1. BiCrO3 in Pnma: r2SCAN+U (remark: without LO-TO splitting) highest-frequency Γ mode without LO–TO splitting 671 cm^-1
2. BaAg2O3 in Pmmn: r2SCAN (remark: has imaginary modes; without LO-TO splitting) highest-frequency Γ mode without LO–TO splitting 528 cm^-1